According to HSE06 on r2SCAN geometries, an O atom (bonded to 2 In, 1 Ga and 1 Zn; 3.91 Å from the defect) at an O vacancy holding one H (charge -1; as H on metal; the missing O was bonded to 1 In, 1 Ga and 1 Zn; nearest metals In at 1.8 Å, Zn at 1.9 Å, Ga at 2.1 Å, In at 2.7 Å and In at 3.5 Å) in amorphous InGaZnO4 (remark: such values missed their lab check; a learned potential made the glass; it may ionize in a larger cell; metals trap two of the electrons, and in HSE06 such forms are almost never as stable as charge +1) has a quadrupole coupling C_Q of ¹⁷O of -2.28 MHz.